Computed values

compound & space group & case & method & (S²σ/τ)_max at T = 300 K [×10¹⁰ W/(m K² s)] & (S²σ/τ)_max at T = 600 K [×10¹⁰ W/(m K² s)] & (S²σ/τ)_max at T = 900 K [×10¹⁰ W/(m K² s)] \\
\hline
PtIn₈O₈ (platinum indium oxide) & Fm3̄m, no. 225 & holes & HSE06 + spin-orbit coupling & 17 & 20 & 20 \\
Li₅TaO₅ (lithium tantalum oxide) & C2/c, no. 15 & mobile electrons & HSE06 + spin-orbit coupling & 3.6 & 9.7 & 17 \\
TmNiSb & F-43m & holes & HSE06 hybrid DFT & 9.0 & 24 & 41 \\
RbLiBr2 & Cmcm & electrons & HSE06 + spin-orbit coupling & 2.5 & 7.0 & 13 \\
wurtzite BeS & P63mc & holes & HSE06 + spin-orbit coupling & 7.7 & 27 & 53 \\
ordered CdTe₀.₂S₀.₈ & I4̄m2, no. 119 & holes & HSE06 + spin-orbit coupling & 26 & 42 & 51 \\
K₂SiP₂ & Ibam, no. 72 & mobile electrons & r2SCAN + spin-orbit coupling & 8.3 & 24 & 43 \\
ordered Ba₀.₅Sr₀.₅AgSF & P4mm, no. 99 & mobile electrons & r2SCAN + spin-orbit coupling & 2.5 & 6.7 & 11 \\
Zn₃GeF₈ & Cm, no. 8 & holes & r2SCAN + spin-orbit coupling & 9.9 & 15 & 18 \\
LaAuO₃ (lanthanum gold oxide) & Pbcm, no. 57 & holes & r2SCAN + spin-orbit coupling & 21 & 26 & 27 \\
InSiSe₃ & P3̄1m, no. 162 & mobile electrons & r2SCAN + spin-orbit coupling & 6.7 & 22 & 38 \\
SnSe2 & R-3m & electrons & HSE06 + spin-orbit coupling & 8.3 & 23 & 41 \\